| formula | space group | system | method | remark | result |
|---|---|---|---|---|---|
| Nb2 O7 Ti1 | No. 8 | hole carriers | r2SCAN+SOC | The holes are so heavy that they may hop rather than move in bands, which the calculation assumes | thermopower S with 1e+18 carriers/cm³ at 900 K 842 μV/K; thermopower S with 1e+19 carriers/cm³ at 900 K 643 μV/K; thermopower S with 1e+20 carriers/cm³ at 900 K 444 μV/K; thermopower S with 1e+21 carriers/cm³ at 900 K 240 μV/K |
| Mg2 O5 W1 | No. 63 | - | DFT-r2SCAN | - | first-neighbor distance r(W–O) 1.84 Å; first-neighbor distance r(Mg–O) 2.00 Å |
| eldfellite-type NaV(SO4)2 | - | - | r2SCAN+U | - | averaged Na self-IFC 33 N/m; averaged V self-IFC 329 N/m; averaged S self-IFC 1215 N/m; averaged O self-IFC 370 N/m |
| Mn1 O5 Ti2 | No. 63 | - | r2SCAN+U and HSE06 | - | frequency of the strongest IR mode 377 cm⁻¹; highest infrared intensity among the vibrational modes 3170 km/mol; total infrared intensity 11291 km/mol; wavenumber of the highest-lying longitudinal polar phonon 844 cm⁻¹ |
| Ga8As7N | F-43m | - | r2SCAN+SOC | The undoped crystal's own electrons and holes change the coefficient by 10 μV/K or more up to 10²⁰ per cm³ at 300 K, up to 10²⁰ at 600 K and up to 10²⁰ at 900 K, and the second set's often at heavier doping and lower temperature too. Those values, of which some even have their sign reversed, hang on the overlap, and on giving electrons and holes the same relaxation time. r2SCAN can close a real gap. HSE06 gives these bands no gap | intrinsic Seebeck coefficient at room temperature -38 μV/K; intrinsic Seebeck coefficient at 600 K -9 μV/K; intrinsic Seebeck coefficient at 900 K 6 μV/K |
| MnHfSb2O8 | Cmmm | - | r2SCAN+U and HSE06 | - | high-frequency dielectric constant ε∞ 4.06; ε0 − ε∞ 9.54; refractive index 2.01; refractive index anisotropy (Δn) 0.148; sub-gap reflectivity R 0.113; αel 17.4 Å³ per formula unit |
| O13 P3 Rh1 Si2 | No. 150 | - | DFT-r2SCAN | signs depend on the cell's orientation | piezoelectric coefficient e11 0.02 C m⁻²; piezoelectric coefficient e14 0.02 C m⁻² |
| Li1 Nb1 O2 | No. 160 | - | DFT-r2SCAN | signs depend on the cell's orientation | piezoelectric coefficient e15 -0.87 C m⁻²; piezoelectric coefficient e22 -0.35 C m⁻²; piezoelectric coefficient e31 -0.26 C m⁻²; piezoelectric coefficient e33 0.03 C m⁻² |
| AgAlSiO4 | I-4 | - | DFT-r2SCAN | - | C11 135 GPa; C12 51.0 GPa; C13 73.7 GPa; C33 122 GPa; C44 36.7 GPa; C66 35.2 GPa |
| Ca1 Cu1 S1 Se2 Y1 | No. 63 | hole carriers | r2SCAN+SOC | - | maximum PF/τ at room temperature with a Seebeck coefficient of at least 100 μV/K in magnitude 6.9 ×10¹⁰ W/(m K² s) |
| Al1 Rh1 Ru1 Ti1 | No. 216 | - | HSE06+SOC | - | 300 K conductivity-to-relaxation-time ratio (undoped) 0.0010 ×10¹⁸ per Ω m s; 600 K conductivity-to-relaxation-time ratio (undoped) 0.22 ×10¹⁸ per Ω m s; 900 K conductivity-to-relaxation-time ratio (undoped) 1.7 ×10¹⁸ per Ω m s |
| Cu3 F1 S3 Te1 | No. 160 | - | DFT-r2SCAN | signs depend on the cell's orientation | SHG coefficient d22 123 pm/V; SHG coefficient d33 53.5 pm/V; SHG coefficient d31 -39.2 pm/V |
| Cd1 Mg1 Se1 Te1 | No. 9 | T/K = 300 | r2SCAN+rVV10 | - | cubic anharmonic force as a percentage of the harmonic force at classical thermal displacements 24; percentage of the inverse lifetime of heat-carrying phonons due to four-phonon collisions 18; 100 × κC/(κP + κC) 2 |
| Ca1 Mg2 Mo1 N4 | No. 31 | - | DFT-r2SCAN | signs depend on the cell's orientation | ionic contribution to the Pockels coefficient r13 -0.31 pm/V; ionic contribution to the Pockels coefficient r51 -0.06 pm/V; ionic contribution to the Pockels coefficient r33 -0.03 pm/V; ionic contribution to the Pockels coefficient r23 0.00 pm/V; ionic contribution to the Pockels coefficient r42 0.06 pm/V |
| Ba3SrSb2O9 | P-1 | at 300 K | DFT-r2SCAN | - | median mean free path of heat carriers 1.6 nm; median vg (heat carriers) 1.6 km s⁻¹; median τph (heat carriers) 1.5 ps |
| S1 Se2 | No. 5 | - | r2SCAN+rVV10 and r2SCAN | - | electron Fröhlich coupling constant 0.151; electron polaron binding energy 3.1 meV; e⁻ polaron eff. mass 0.32 m0; average energy of the polar longitudinal-optic modes 20 meV |